| compound | system | theory | remark | log10 k_HPL at 100 °C (k in cm³/molecule/s) | log10 k_HPL at 200 °C (k in cm³/molecule/s) | log10 k_HPL at 300 °C (k in cm³/molecule/s) | log10 k_HPL at 400 °C (k in cm³/molecule/s) |
|---|---|---|---|---|---|---|---|
| gas-phase ligand exchange Cp2MoH2 + SiCl4 → Cp2Mo(H)Cl + SiHCl3 | - | transition-state theory with Eckart tunneling on PW6B95-D3(BJ)//ωB97X-D3(BJ) | not checked against measurements | -32.3 | -28.6 | -26.3 | -24.6 |
| gas-phase abstraction Cu(hfac)(vtms) + OH → Cu(Si(CH2)(CH3)2(CHCH2))(hfac) + H2O | hfac: hexafluoroacetylacetonate, vtms: vinyltrimethylsilane, SiC5H12 | transition-state theory with Eckart tunneling on ωB97M-V//ωB97X-D3(BJ) | not checked against measurements; overstated, as the saddle lies below the reactants | -10.2 | -10.9 | -11.4 | -11.7 |
| (EtCp)Rh(CO)2 + N2H4 gas-phase protolysis to Rh(NH2NH)(CO)2 + EtCpH | EtCpH: 1-ethylcyclopentadiene | transition-state theory with Eckart tunneling on r²SCAN-D4//ωB97X-D3(BJ) | the same calculation in ωB97M-V missed its lab check on rates | -27.6 | -24.9 | -23.1 | -21.8 |
| gas-phase abstraction step Ni(TMEDA)Cl2 + NH2 → Ni(CH3N(CH2)CH2CH2N(CH3)CH3)Cl2 + NH3 | tmeda: tetramethylethylenediamine | transition-state theory with Eckart tunneling on PBE0-D3(BJ)//ωB97X-D3(BJ) (ωB97X-V for some structures) | not checked against measurements; spin-contaminated | -18.6 | -17.8 | -17.3 | -16.8 |